DFT results

formula	space group	functional	mean distance from V to its 5 nearest neighbours [Å]
strontium metavanadate (SrV2O6)	C2/m, #12	DFT-r2SCAN	1.845